Calculated properties

compound; symmetry; system; functional; formation energy per atom [eV atom⁻¹]
MoPtSe₄; #187; -; LDA; -0.3
Cd₂SSe; #8; Cm atomic arrangement with 50% mixed pairs; PET-OMAD-S (machine-learned potential); -0.6